| crystal | system | theory | remark | result |
|---|---|---|---|---|
| Ta2O5 (amorphous, 4.7 surface OH per nm²) | N atom (in C12H29N3Ta; bonded to C and Ta) of the adsorbed product of the step O-H* + Ta(NtBu)(NEt2)3 → O-Ta(NtBu)(NEt2)2* + HNEt2, coverage 0.79 per nm² | HSE06 ΔSCF on r²SCAN+rVV10 geometries | its lab check passed, but had no case like this; one small patch, and a learned potential made the glass; the surface is metastable, as it has a lower form; the product may have lower forms | core-level N 1s binding energy (from the vacuum level of the adsorbate-free surface, calibrated to one measured line) 400.50 eV |
| Al2O3 (amorphous, 7.2 surface OH per nm²) | N atom (bonded to 2 C and Mo) of intact adsorbed Mo(NtBu)2(NMe2)2, coverage 0.45 per nm² | PBEsol ΔSCF on r²SCAN+rVV10 geometries | its lab check passed, but had no case like this; one small patch, and a learned potential made the glass; the surface is metastable, as it has a lower form; at best metastable, as a reacted form is lower; a bond of the surface opens | core-level N 1s binding energy (from the vacuum level of the adsorbate-free surface, calibrated to one measured line) 403.77 eV |
| bare Ge(100) slab with p(2×2) dimer buckling | N atom (in C6H18N3Zr; bonded to 2 C and Zr, and to Ge of the surface) of the adsorbed product of the step Zr(NMe2)4 → Zr(NMe2)3* + NMe2*, coverage 0.78 per nm² | PBEsol ΔSCF on r²SCAN+rVV10 geometries | its lab check passed, but had no case like this; the product may have lower forms | core-level N 1s binding energy (from the vacuum level of the adsorbate-free surface, calibrated to one measured line) 404.01 eV |
| nitrided 4H-SiC(11-20)/SiO2 stack | N atom (bonded to 1 H at 1.03 Å and 3 Si at 1.84 to 1.87 Å; bonded to the added H; 1.1 Å into the 4H-SiC from the interface) at interstitial H (charge +1; 1.9 Å into the 4H-SiC from the interface) in a stack | PBEsol ΔSCF on HSE06 geometries | atoms' shifts narrowly missed their lab check; one small model of the interface | core-level N 1s binding energy (from the valence band maximum of 4H-SiC, calibrated to one measured line) 398.91 eV |
| bare β-Ga2O3 (010) surface | N atom (in C2H6N; bonded to 2 C, and to 2 Ga of the surface) of reacted SiMe2(NMe2)2 (split into C4H12NSi (on Ga and O) and C2H6N (on Ga)), coverage 0.73 per nm² | HSE06 ΔSCF on r²SCAN+rVV10 geometries | its lab check passed, but had no case like this; the surface is metastable, as it has a lower form; other products may be lower | core-level N 1s binding energy (from the vacuum level of the adsorbate-free surface, calibrated to one measured line) 405.06 eV |
| bare cubic TaN(100), distorted | N atom (bonded to 2 C and Zr, and to Ta of the surface; N-C 1.47 Å, N-Zr 2.19 Å, N-surface Ta 2.31 Å) of intact adsorbed ZrCp(NMe2)3, coverage 0.65 per nm² | PBEsol ΔSCF on r²SCAN+rVV10 geometries | its lab check passed, but had no case like this; the thin slab distorts; the surface is metastable, as it has a lower form; the slab is probably too thin, so it may be 0.4 eV off | core-level N 1s binding energy (from the Fermi level, calibrated to one measured line) 399.69 eV; core-level N 1s binding-energy shift (relative to the substrate's own line) 1.06 eV |
| ZrO2(-111) (monoclinic, clean surface) | N atom (bonded to 2 H and N, and to Zr of the surface) of intact adsorbed N2H4, coverage 0.75 per nm² | HSE06 ΔSCF on r²SCAN+rVV10 geometries | its lab check passed, but had no case like this | core-level N 1s binding energy (from the vacuum level of the adsorbate-free surface, calibrated to one measured line) 406.93 eV |
| bare (10-10) facet of hexagonal wurtzite ZnO | N atom (in C2H6N; bonded to 2 C, and to 2 Zn of the surface) of the adsorbed product of the step Sn(NMe2)4 → Sn(NMe2)3* + NMe2*, coverage 0.75 per nm² | PBEsol ΔSCF on r²SCAN+rVV10 geometries | its lab check passed, but had no case like this; the product may have lower forms | core-level N 1s binding energy (from the vacuum level of the adsorbate-free surface, calibrated to one measured line) 403.22 eV |
| amorphous HfO2 sandwiched between TiN(001) electrodes | N atom (bonded to 4 Ti at 1.98 to 2.09 Å; 2.2 Å from the defect's centre; in the electrode's outer plane) at a Ti vacancy (in the electrode's outer plane) in a stack | r²SCAN ΔSCF | atoms' shifts narrowly missed their lab check; one small model of the interface; the stack has a lower, rebuilt form | core-level N 1s binding energy (from the Fermi level, calibrated to one measured line) 395.98 eV; core-level N 1s binding-energy shift (relative to the mean line inside the electrode without the defect) -1.14 eV |
| pristine (010) facet of Pnma NiSi (smallest lattice constant b) | N atom (in C3H10NSi; bonded to H and Si, and to Si of the surface) of reacted SiMe3(NHSiMe3) (split into C3H9Si (on Si) and C3H10NSi (on Si)), coverage 0.44 per nm² | r²SCAN ΔSCF on r²SCAN+rVV10 geometries | its lab check passed, but had no case like this; the thin slab distorts; the surface is metastable, as it has a lower form; other products may be lower | core-level N 1s binding energy (from the Fermi level, calibrated to one measured line) 397.22 eV |
| NH2/H-terminated Si(100)-(2×1) (one of each per dimer, all NH2 on the same side of the dimer row) | N atom (bonded to 3 Si of the surface) of reacted NF3 (split into N (on Si) and 3 × F (on Si)), coverage 0.85 per nm² | r²SCAN ΔSCF on r²SCAN+rVV10 geometries | other products may be lower | core-level N 1s binding energy (from the vacuum level of the adsorbate-free surface, calibrated to one measured line) 401.31 eV |
| amorphous InGaZnO4 with 6.9 OH per nm² | N atom (in C8H19N2OW; bonded to C and W, and to Ga of the surface) of the adsorbed product of the step O-W(NtBu)2(NMe2)* + H2O → O-W(NtBu)2(OH)* + HNMe2 (earlier: W(NtBu)2(NMe2)2 binds at O-H and loses NMe2 as HNMe2), coverage 0.86 per nm² | PBEsol ΔSCF on r²SCAN+rVV10 geometries | its lab check passed, but had no case like this; one small patch, and a learned potential made the glass; the surface is metastable, as it has a lower form; the product may have lower forms | core-level N 1s binding energy (from the vacuum level of the adsorbate-free surface, calibrated to one measured line) 402.26 eV |
| hydroxylated monoclinic HfO2 (001) facet with 7.6 μ-OH groups per nm² | N atom (in C8H24N4Ta; bonded to 2 C and Ta, and to Hf of the surface; one of 2 alike) of the adsorbed product of the step O-H* + Ta(NMe2)5 → O-Ta(NMe2)4* + HNMe2, coverage 0.95 per nm² | HSE06 ΔSCF on r²SCAN+rVV10 geometries | its lab check passed, but had no case like this; the product may have lower forms | core-level N 1s binding energy (from the vacuum level of the adsorbate-free surface, calibrated to one measured line) 402.90 eV |
| bare Cu(111) | N atom (bonded to H, N and C, and to Cu of the surface) of intact adsorbed tBuNHNH2, coverage 1.14 per nm² | PBEsol ΔSCF on r²SCAN+rVV10 geometries | its lab check passed, but had no case like this | core-level N 1s binding energy (from the Fermi level, calibrated to one measured line) 400.57 eV |
| SiO2 (amorphous, dried, strained and exposed Si, free OH: 1.4/nm²) | N atom (bonded to 2 C and Zr; one of 2 alike) of intact adsorbed Zr(NMe2)4, coverage 0.69 per nm² | HSE06 ΔSCF on r²SCAN+rVV10 geometries | its lab check passed, but had no case like this; one small patch, and a learned potential made the glass; the surface is metastable, as it has a lower form | core-level N 1s binding energy (from the vacuum level of the adsorbate-free surface, calibrated to one measured line) 404.43 eV |
| NH2- and NH-covered beta-phase Si3N4(0001) (6.0 and 6.0 per nm², respectively) | N atom (in Cl3H5HfN3Ti; bonded to 2 H, Ti and Hf) of the adsorbed product of the step Hf-N-H* + TiCl4 → Hf-N-TiCl3* + HCl (earlier: HfCl4 binds at N-H and loses Cl as HCl, then NH3 replaces the grafted group's Cl with NH2, releasing HCl (three times)), coverage 0.67 per nm² | HSE06 ΔSCF on r²SCAN+rVV10 geometries | its lab check passed, but had no case like this; the product may have lower forms | core-level N 1s binding energy (from the vacuum level of the adsorbate-free surface, calibrated to one measured line) 401.60 eV; core-level N 1s binding-energy shift (relative to the substrate's own line) 1.17 eV |
| bare Si0.5Ge0.5(100) in the p(2×2) buckled-dimer reconstruction | N atom (in C2H6N; bonded to 2 C, and to Si of the surface) of reacted Sn(NMe2)4 (split into C6H18N3Sn (on Ge and Si) and C2H6N (on Si)), coverage 0.82 per nm² | HSE06 ΔSCF on r²SCAN+rVV10 geometries | its lab check passed, but had no case like this; one random arrangement of the alloy; other products may be lower | core-level N 1s binding energy (from the vacuum level of the adsorbate-free surface, calibrated to one measured line) 403.17 eV |
| (2×2)-O/Ru(0001) (0.25 ML, hcp hollow) | N atom (bonded to C and Mo) of intact adsorbed Mo(NtBu)2(NMe2)2, coverage 0.57 per nm² | RPBE ΔSCF on r²SCAN+rVV10 geometries | its lab check passed, but had no case like this | core-level N 1s binding energy (from the Fermi level, calibrated to one measured line) 397.14 eV |
| bare MgO (100) substrate | N atom (bonded to 2 C and Zr, and to Mg of the surface; N-C 1.46 Å, N-Zr 2.17 Å, N-surface Mg 2.29 Å; one of 2 alike) of intact adsorbed Zr(NMe2)4, coverage 0.71 per nm² | PBEsol ΔSCF on r²SCAN+rVV10 geometries | its lab check passed, but had no case like this | core-level N 1s binding energy (from the vacuum level of the adsorbate-free surface, calibrated to one measured line) 402.48 eV |
| bare AlN (10-10) substrate | N atom (in H3N2; bonded to 2 H and N, and to Al of the surface; donating an H bond to N) of the adsorbed product of the step N2H4 → NHNH2* + H* (N2H4 dissociates at a bond to H), coverage 1.08 per nm² | PBEsol ΔSCF on r²SCAN+rVV10 geometries | its lab check passed, but had no case like this; the product may have lower forms | core-level N 1s binding energy (from the vacuum level of the adsorbate-free surface, calibrated to one measured line) 405.78 eV; core-level N 1s binding-energy shift (relative to the substrate's own line) 4.43 eV |
| bare W(110) surface | N atom (bonded to 2 C and Ta, and to W of the surface; one of 3 alike) of intact adsorbed Ta(NMe2)5, coverage 0.88 per nm² | r²SCAN ΔSCF on r²SCAN+rVV10 geometries | its lab check passed, but had no case like this; partly dissociated, with a bond stretched by over 18%; at best metastable, as a reacted form is lower | core-level N 1s binding energy (from the Fermi level, calibrated to one measured line) 398.54 eV |
| amorphous ZrO2 sandwiched between TiN(001) electrodes with 5.2 additional O atoms/nm² | N atom (bonded to 6 Ti at 2.12 to 2.27 Å; 2.9 Å from the defect's centre; 2.2 Å into the electrode from the electrode's outer plane) at O on N's site (in the electrode's outer plane) in a stack | r²SCAN ΔSCF | atoms' shifts narrowly missed their lab check; one small model of the interface | core-level N 1s binding energy (from the Fermi level, calibrated to one measured line) 396.95 eV; core-level N 1s binding-energy shift (relative to the mean line inside the electrode without the defect) -0.33 eV |
| bare TiN (100) substrate | surface N atom (bonded to 5 Ti, and to Al of the adsorbate; level with the adsorbate-free surface's top heavy atom) beside intact adsorbed AlHMe2, coverage 0.86 per nm² | RPBE ΔSCF on r²SCAN+rVV10 geometries | its lab check passed, but had no case like this | core-level N 1s binding energy (from the Fermi level, calibrated to one measured line) 397.16 eV; core-level N 1s binding-energy shift (relative to the substrate's own line) -0.06 eV |
| monoclinic-phase (001) HfO2 on top of a-SiO2 | added N atom (bonded to 1 Si at 1.67 Å and 2 Hf at 2.10 Å; 0.3 Å into the monoclinic HfO2 from the interface) at an O vacancy with added N (charge -1; 0.3 Å into the monoclinic HfO2 from the interface) in a stack | PBEsol ΔSCF on HSE06 geometries | atoms' shifts narrowly missed their lab check; one small model of the interface | core-level N 1s binding energy (from the valence band maximum of monoclinic HfO2, calibrated to one measured line) 393.80 eV |
| bare GaN(10-10) | surface N atom (bonded to H and 3 Ga; level with the adsorbate-free surface's top heavy atom) beside the adsorbed product of the step N2H4 → NHNH2* + H* (N2H4 dissociates at a bond to H), coverage 1.01 per nm² | PBEsol ΔSCF on r²SCAN+rVV10 geometries | its lab check passed, but had no case like this; the product may have lower forms | core-level N 1s binding energy (from the vacuum level of the adsorbate-free surface, calibrated to one measured line) 402.88 eV; core-level N 1s binding-energy shift (relative to the substrate's own line) 0.80 eV |
| amorphous Ta2O5 sandwiched between TiN(001) electrodes | N atom (bonded to 1 Ta at 2.11 Å and 5 Ti at 2.12 to 2.18 Å; in the electrode's outer plane) in a stack | LAK ΔSCF on r²SCAN geometries | atoms' shifts narrowly missed their lab check; one small model of the interface | core-level N 1s binding energy (from the Fermi level, calibrated to one measured line) 397.51 eV; core-level N 1s binding-energy shift (relative to the mean line inside the electrode) 0.41 eV |
| bare anatase TiO2(101) | N atom (in C2H6N; bonded to 2 C, and to Ti of the surface) of the adsorbed product of the step Ta(NMe2)5 → Ta(NMe2)4* + NMe2*, coverage 0.86 per nm² | HSE06 ΔSCF on r²SCAN+rVV10 geometries | its lab check passed, but had no case like this; the product may have lower forms | core-level N 1s binding energy (from the vacuum level of the adsorbate-free surface, calibrated to one measured line) 403.01 eV |
| (0001)-oriented hexagonal La2O3 with a hydroxylated surface carrying 10.0 OH sites per nm² | N atom (in C7H11HfN; bonded to 2 C and Hf; accepting 2 H bonds from O) of the adsorbed product of the step O-H* + O-Hf(C5H5)(NMe2)2* → (O)2Hf(C5H5)(NMe2)* + HNMe2 (earlier: HfCp(NMe2)3 binds at O-H and loses NMe2 as HNMe2), coverage 0.83 per nm² | PBEsol ΔSCF on r²SCAN+rVV10 geometries | its lab check passed, but had no case like this; one of several forms of this termination; the surface is metastable, as it has a lower form; the product may have lower forms; a little less sure, as it converged slowly | core-level N 1s binding energy (from the vacuum level of the adsorbate-free surface, calibrated to one measured line) 402.09 eV |